{"compound": "CuInP2Se6 monolayer with the CuInP2S6 prototype structure", "system": "paraelectric structure with the lattice parameters of the polar phase, at a biaxial strain of +4%", "method": "HSE06 on r2SCAN+rVV10 geometries", "remark": "not checked against measurements", "energy relative to the polar form [meV per 10-atom cell]": 219.55}
{"compound": "As-terminated In0.5Ga0.5As(001) capped with Al2O3", "system": "O atom (bonded to 3 Al at 1.82 to 1.90 Å; 2.4 Å from the defect's centre; 3.5 Å into the amorphous Al2O3 from the interface) at an O vacancy (charge 0; 2.8 Å into the amorphous Al2O3 from the interface) in a stack", "method": "PBEsol ΔSCF on HSE06 geometries", "remark": "atoms' shifts narrowly missed their lab check; one small model of the interface; the alloy is an ordered stand-in", "core-level O 1s binding-energy shift (relative to the mean line inside the amorphous Al2O3 without the defect) [eV]": 0.38, "initial-state part of the O 1s shift (relative to the mean line inside the amorphous Al2O3 without the defect) [eV]": 0.74, "final-state (screening) part of the O 1s shift (relative to the mean line inside the amorphous Al2O3 without the defect) [eV]": -0.36}
{"compound": "θ-Al2O3", "space_group": "C2/m", "system": "N on O's site next to N on O's site, charge +1, spin 1/2, on the O site with 3 Al at a mean 1.79 Å and the O site with 3 Al at a mean 1.79 Å, about C2h symmetry, nucleus: O with 3 Al at 1.75 to 1.89 Å, 2.98 Å from the atom with the most spin, mean of 4 alike", "method": "r2SCAN on HSE06 geometries", "remark": "this charge is never the stable one; in a test radical the isotropic part was over 25% off the all-electron value", "isotropic ¹⁷O hyperfine coupling a [MHz]": -4.50, "axial ¹⁷O hyperfine coupling b (A∥ = a + 2b) [MHz]": -2.32}
{"compound": "Ni3Si", "space_group": "Pm-3m", "system": "vacancy-assisted Mn migration, on the Ni sublattice, in a pair with one Ni vacancy", "method": "r²SCAN", "Bader charge of Mn (in the lowest state) [e]": 0.67, "magnetic moment of Mn (in the lowest state) [μB]": 3.36, "relaxation volume (in the lowest state) [Å³]": 0.4, "shortest Mn-Ni distance (in the lowest state) [Å]": 2.40, "shortest Mn-Si distance (in the lowest state) [Å]": 2.51}
{"compound": "amorphous In-Zn-O with In:Zn = 1:3", "system": "O atom (bonded to 3 In and 1 Zn at 1.95 to 2.31 Å), pristine, quenched model 7", "method": "HSE06 on r2SCAN geometries", "remark": "such values missed their lab check; a learned potential made the glass", "quadrupole coupling C_Q of ¹⁷O [MHz]": 2.55}
{"compound": "HfO2", "space_group": "Pca21", "system": "interstitial H next to interstitial O, charge -1, at a 3-fold site of O, C1 symmetry, atom: the defect's H, with 1 O and 2 Hf as neighbours", "method": "r²SCAN", "on-site force constant (stiffest axis, with all other atoms held) [eV/Å²]": 37.6, "on-site force constant (middle axis, with all other atoms held) [eV/Å²]": 4.37, "on-site force constant (softest axis, with all other atoms held) [eV/Å²]": 2.85, "harmonic zero-point energy with H less that with D [meV]": 91}
{"compound": "gaseous S(OEt)2⁺", "system": "doublet, cation of: diethoxosulfur", "method": "ωB97X-D3(BJ)", "zero-point energy [eV]": 3.896}
{"compound": "gaseous CoOI2", "system": "name: diiodooxocobalt", "method": "G0W0@ωB97X-D3(BJ)//ωB97X-D3(BJ)", "remark": "not checked against measurements; a ground state's spin is unsure", "binding energy of occupied level 25 (counted from the highest, with levels of like energy grouped) [eV]": 21.7, "binding energy of occupied level 26 (counted from the highest, with levels of like energy grouped) [eV]": 22.3, "binding energy of occupied level 27 (counted from the highest, with levels of like energy grouped) [eV]": 27.1, "binding energy of occupied level 28 (counted from the highest, with levels of like energy grouped) [eV]": 29.6}
{"compound": "Ge(100)-(2×1), with one OH and one H on each dimer, and every OH on the same side of the row", "system": "etch step (*Ge)2(*GeH)Ge(OH) + HBr(g) → (*Ge)2(*GeH)GeBr + H2O(g) (HBr replacing OH), at the Ge that starts bonded to O at 1.80, Ge at 2.44, Ge at 2.45 and Ge at 2.52 Å, whose 1.80 Å bond breaks, 1.28 nm² cell", "method": "HSE06-D3(BJ)//r2SCAN+rVV10", "remark": "r2SCAN+rVV10 missed its lab check on barriers; a higher saddle may lie on the way; a proton is already shared or passed in the adsorbed state; the saddle covers only a later part of the step", "activation barrier (from the adsorbed state) [eV]": 0.21}
{"compound": "aqueous complexation reaction [Hf(C2H3O2)(OH)(H2O)4]2+ + C2H4O2 = [Hf(C2H3O2)2(H2O)4]2+ + H2O", "system": "ligand, in any protonation state: acetate", "method": "PBE0-D3(BJ)/SMD//B3LYP-D4 with 12 explicit outer waters", "remark": "not checked against measurements, and ωB97M-V/SMD's mean absolute error on binding constants is 2.5 log units", "log10 of the equilibrium constant at 25 °C": 3.8}
{"compound": "layered hexagonal phase of AlN containing magnesium at 16.7% and tin at 16.7% of the cation sites, constrained to stay flat", "system": "zero stress, one Al32Mg8Sn8N48 special quasirandom structure (SQS)", "method": "r²SCAN", "remark": "not checked against measurements", "energy relative to the wurtzite phase [meV per formula unit]": 229.8}
{"compound": "NH3* on cod-precovered Ru(0001) (1.3 cod/nm²)", "system": "1.59 nm² cell, cod: 1,5-cyclooctadiene", "method": "r2SCAN+rVV10//rev-vdW-DF2", "remark": "the same calculation in rev-vdW-DF2 missed its lab check on clean surfaces; the clean surface's cell may differ in width", "change in adsorption energy from the clean surface (positive if weaker) [eV]": 0.23}
{"compound": "hexagonal La2O3", "system": "Hf–Hf complex (Hf_La–Hf_La), charge -1, spin 1/2, about C1 symmetry, nucleus: Hf with 5 O at 2.05 to 2.16 Å, part of the defect, 7.63 Å from the atom with the most spin", "method": "PBEsol on HSE06 geometries", "remark": "this charge is never the stable one; the cell is far too small for this state; the isotropic part lacks core polarization", "isotropic ¹⁷⁷Hf hyperfine coupling a [MHz]": 6.65, "axial ¹⁷⁷Hf hyperfine coupling b (A∥ = a + 2b) [MHz]": 0.07}
{"compound": "SiBrI2* → SiI2* + Br* on Si-terminated ZrSi2(021) (c < a < b)", "method": "harmonic transition-state theory on r2SCAN+rVV10//rev-vdW-DF2", "remark": "the same calculation in rev-vdW-DF2 missed its lab check on barriers", "log10 of the forward rate constant in s⁻¹ (200 °C)": 5.9, "log10 of the forward rate constant in s⁻¹ (300 °C)": 7.1, "log10 of the forward rate constant in s⁻¹ (400 °C)": 8.0, "log10 of the backward rate constant in s⁻¹ (300 °C, per site at unit coverages)": -0.6}
{"compound": "gas-phase dissociation TeH(OtBu)⁻ → Te(OtBu) + H⁻", "method": "ωB97M-V//ωB97X-D3(BJ)", "remark": "not checked against measurements", "dissociation energy at 0 K [eV]": 2.57}
{"compound": "reaction Ru(acac)2(CO)2* → Ru(acac)(CO)2* + acac* on Al-terminated RuAl(100) precovered with 4.3 C2H5 per nm²", "system": "1.61 nm² cell, acac: acetylacetonate", "method": "harmonic transition-state theory on rev-vdW-DF2", "remark": "this method missed its lab check on clean surfaces' barriers; only an estimate, as no saddle converged; may be too fast, as any rise to the separated fragments isn't counted", "log10 of the forward rate constant in s⁻¹ (200 °C)": 8.7, "log10 of the forward rate constant in s⁻¹ (300 °C)": 9.9, "log10 of the forward rate constant in s⁻¹ (400 °C)": 10.8}
{"compound": "single molybdenum adatom at an A-type step, with its square microfacet, on Al(111)", "method": "r2SCAN+rVV10", "remark": "this method missed its lab check on metal adatoms; one such structure, met by chance", "adsorption energy from the free atom, once it has entered or rearranged the surface [eV]": -6.403}
{"compound": "the first transition state in the aqueous cleavage of the Si-Ge bond of SiH2(GeH3)-GeH3 (a cluster model of SiGe) by HF2⁻", "system": "1 further explicit water, etchant at 1 mol/L, associative path; at this point: Si-F forms", "method": "B3LYP-D4/C-PCM", "Si-Ge distance (bond to the leaving group) [Å]": 2.388, "magnitude of the imaginary frequency [cm-1]": 116, "Si-F distance (forming bond) [Å]": 2.213, "angle between the forming bond and the bond to the leaving group [degrees]": 80}
{"compound": "an extra La atom in amorphous La2Si2O7", "system": "charge +1, Fermi level at mid-gap, mean over cells' lowest sites", "method": "PBEsol on r2SCAN geometries", "remark": "not checked against measurements; a learned potential made the glass", "solution energy (against bulk La) [eV]": -2.26, "solution energy (against a free La atom) [eV]": -7.01}
{"compound": "fluorine-terminated m-ZrO2(-111) with a F surface density of 18.0 nm⁻²", "system": "reaction Zr(NH3)* + NH3(g) → Zr(NH3)2* at a top Zr atom (originally bonded to 6 F; already out on the surface, 6.4 Å from its lattice site), reconstructed surface, 1.33 nm² cell", "method": "RPBE//r2SCAN+rVV10", "remark": "not checked against measurements; includes a rearrangement of the surface; the last uptake includes an O atom's return to its site; the surface has many rebuilt forms, and lower ones may exist; the surface is metastable, as it has a lower form", "reaction energy of the ligand's uptake [eV]": -1.57}
{"compound": "pristine Ir(111)", "system": "ordered monolayer of the amine C6H7N (R-NH2 → RNH2*, R = phenyl), 2-molecule cell, 5.24 molecules/nm²", "method": "optB88-vdW on rev-vdW-DF2 geometries", "remark": "this kind of calculation missed its lab check; such changes were mostly too negative; noisy by about 0.05 eV; not every molecule is bonded to the surface", "change in work function on coating [eV]": -2.19}
{"compound": "amorphous Ga-Zn-O with Ga:Zn = 1:5", "system": "Zn atom (bonded to 4 O; 3.80 Å from the defect) at interstitial H (charge +1; as a hydroxyl; nearest metals Zn at 2.4 Å, Zn at 2.6 Å, Zn at 3.1 Å, Ga at 3.1 Å and Zn at 3.1 Å)", "method": "HSE06 on r2SCAN geometries", "remark": "such values missed their lab check; a learned potential made the glass", "quadrupole coupling C_Q of ⁶⁷Zn [MHz]": 16.7}
{"compound": "alpha-quartz SiO2", "space_group": "P3221", "system": "Mg on Si's site next to S on O's site, charge -1, spin 1/2, about C1 symmetry", "method": "DD-PBE0 on HSE06 geometries", "net spin on all the Mg atoms [electrons]": 0.00, "net spin on all the O atoms [electrons]": 0.16, "net spin on all the S atoms [electrons]": 0.82, "net spin on all the Si atoms [electrons]": 0.02}
{"compound": "GaN", "system": "Si–Li complex (Si_Ga–Li_Ga), charge state -1", "method": "r²SCAN", "remark": "such values missed their lab check", "initial-state N 1s binding-energy shift from the perfect crystal (one atom 1.1 Å from the defect's centre) [eV]": -1.06, "initial-state N 1s binding-energy shift from the perfect crystal (one atom 2.0 Å from the defect's centre) [eV]": -0.05, "initial-state N 1s binding-energy shift from the perfect crystal (mean over 2 atoms 2.6 Å from the defect's centre) [eV]": -1.49, "initial-state N 1s binding-energy shift from the perfect crystal (mean over 2 atoms 3.0 Å from the defect's centre) [eV]": 0.08, "initial-state N 1s binding-energy shift from the perfect crystal (one atom 3.4 Å from the defect's centre) [eV]": -1.46}
{"compound": "fourth transition state in the aqueous cleavage of the Si-N bond of Si(NHSiH3)(NH2)2-NH2 (a cluster model of silicon nitride) by HF with HCl", "system": "3 further explicit waters, etchant at 1 mol/L, its parts already together, associative path; at this point: Si-F forms", "method": "B3LYP-D4/C-PCM", "Si-N distance (bond to the leaving group) [Å]": 1.892, "magnitude of the imaginary frequency [cm-1]": 102, "Si-F distance (forming bond) [Å]": 2.728, "angle between the forming bond and the bond to the leaving group [degrees]": 68}
{"compound": "freestanding hexagonal BN monolayer with one B atom replaced by Ga and one H atom adsorbed next to it", "method": "HSE06", "remark": "such sites, shapes and spins missed their lab check", "distance from the Ga atom to its nearest neighbour, N (charge 0) [Å]": 1.87, "Bader charge of the Ga atom (charge 0) [e]": 1.16, "distance from the H atom to its nearest neighbour, N (charge 0) [Å]": 1.01, "Bader charge of the H atom (charge 0) [e]": 0.43, "net spin moment (charge -1) [μB]": 0.0, "distance from the Ga atom to its nearest neighbour, H (charge -1) [Å]": 1.56}
{"compound": "rutile (TiO2)", "system": "Pd-on-Ti substitution (Pd_Ti), charge +1, spin 1/2, about C1 symmetry, nucleus: Ti with 6 O at 1.89 to 2.04 Å, 4.57 Å from the atom with the most spin", "method": "PBEsol on HSE06 geometries", "remark": "hardly checked against measurements for such a metal; a lower, rearranged state exists", "isotropic ⁴⁷Ti hyperfine coupling a [MHz]": -0.13, "axial ⁴⁷Ti hyperfine coupling b (A∥ = a + 2b) [MHz]": -0.08}
{"compound": "interstitial O near the interfaces of the HfO2/SiO2 stack on Si(001)", "system": "interface 1 (upper (001) face of Si, against SiO2), 0.8 Å deep in Si, 2 bonded Si neighbours when charged 0, 2 when charged -2", "method": "HISS", "remark": "one site in one model; shallow levels aren't counted; the defect moves or rebonds away from this site; its depth differs with its charge", "stable charge with the Fermi level at the VBM of Si [e]": 0.00, "stable charge with the Fermi level at the CBM of Si [e]": -2}
{"compound": "CuAu-ordered GaAlAs2", "space_group": "P-4m2", "system": "Re on Ga's site, an ordered alloy", "method": "r²SCAN", "remark": "the spin is unsure", "local moment on the Re atom (charge -1, in its PAW sphere) [μB]": 0.47}
{"compound": "AlN", "system": "N–Ge complex (N_i–Ge_Al), charge -1, spin 1/2, about Cs symmetry, nucleus: N with 1 N at 1.47 Å, 1 Ge at 1.79 Å and 3 Al at 2.02 to 2.18 Å, part of the defect, 1.79 Å from the atom with the most spin", "method": "HSE06", "remark": "this charge is never the stable one", "principal ¹⁴N hyperfine value (smallest in size) [MHz]": -3.89, "principal ¹⁴N hyperfine value (middle in size) [MHz]": -4.59, "principal ¹⁴N hyperfine value (largest in size) [MHz]": -4.97, "core-polarization part of the isotropic ¹⁴N hyperfine coupling [MHz]": 0.39}
{"compound": "reaction Al(CH3CH(CH2)CH3)I* → Al(CH3CH(CH2)CH3)* + I* on Al/Cu-terminated θ-CuAl2(101)", "method": "r2SCAN+rVV10//rev-vdW-DF2", "remark": "this method puts whole depositions too far uphill", "reaction energy (each species adsorbed separately) [eV]": -0.25}
{"compound": "Al8SbAs7", "space_group": "F-43m", "system": "interstitial Mo (Mo_i), ordered compound, μ_i set to the pure elements", "method": "r2SCAN with HSE06 band edges", "remark": "a lower state may be missing; not checked against measurements", "formation energy with Fermi level in mid gap [eV]": 2.70, "most stable charge with Fermi level in mid gap [e]": 1}